Computed values

## Pd₃CuAg₂O₆ (P2/m)
PBEsol+U results
volume: 12.7 Å³/atom